Q: What does r2SCAN give for Ge2 Sc2 Te5 in #164?
A: The calculated band gap is 0.72 eV.

Q: What does PBE+D3(BJ) give for S1 Se7 Ti2 W2 in #6?
A: The calculated band gap is 0.00 eV.